First-principles data

Crystal  Space group  Case  Method  Remark  Surface energy [J/m2]
Fe2CoPt  I-4m2  (100) face, 5.4 Å thick layer  HISS  doubtful: it includes the strain energy of another functional's geometry  1.4
Hf4NbC2N3  I4mm  (110) surface, 4.5 Å film  HSE06  doubtful: it includes the strain energy of another functional's geometry  1.7
Mg4PdAl  I422  (100) face, 10.1 Å thick layer  LDA  doubtful: it includes the strain energy of another functional's geometry  1.0
Zr3Fe2Ir  P4/mmm  (110) face, 6.8 Å thick layer  r²SCAN  -  1.8
Ca3Ni2Ga4  C2/m  (010) face, 6.4 Å thick layer  HSE06  doubtful: it includes the strain energy of another functional's geometry  1.1
NbAu2Zn3  P4/mmm  (101) face, 11.1 Å thick layer  r²SCAN  -  1.3
RuPt  P4/mmm  (110) surface, 9.5 Å film  r²SCAN  -  2.6
MnCu2In  Fm-3m  (110) surface, 6.5 Å film  r²SCAN  -  1.2